Calculated properties

* Mg2Pd3Au3 (Pmmm, orthorhombic): DFT (r2SCAN) nearest neighbours (Mg–Pd) 2.76 Å, nearest neighbours (Pd–Au) 2.78 Å, nearest neighbours (Au–Au) 2.83 Å
* Sc2Pt2Zn (P4/mbm, tetragonal): DFT (r2SCAN) nearest neighbours (Sc–Pt) 2.66 Å, nearest neighbours (Pt–Zn) 2.79 Å
* Eu2BiNbO6 (C2/m, monoclinic): DFT (r2SCAN) nearest neighbours (Nb–O) 2.00 Å, nearest neighbours (Bi–O) 2.33 Å, nearest neighbours (Eu–O) 2.46 Å
* ScNiPtZn (I-4m2, tetragonal): DFT (r2SCAN) nearest neighbours (Ni–Zn) 2.70 Å, nearest neighbours (Sc–Ni) 2.70 Å, nearest neighbours (Sc–Pt) 2.70 Å